| formula | space group | system | theory | substitution energy E_sub [eV] |
|---|---|---|---|---|
| W2MoN3 | Cm | V substituting for Mo, 1 in 6 | PET-MAD-S 1.6 (machine-learned potential) | -2.1 |